DFT results

LaScAl$_{2}$O$_{6}$ (#44), +1.6% (001) biaxial strain by r2SCAN => longest distance from Sc to its first shell of neighbours 2.190 Å, strain normal to the (001) plane -0.927 %
Zr$_{3}$Sc$_{3}$Rh$_{4}$In$_{6}$ (#38) by r2SCAN => longest distance from Sc to its first shell of neighbours 3.333 Å
ScGeTe$_{4}$ (#36) by r2SCAN+rVV10 => longest distance from Sc to its first shell of neighbours 3.104 Å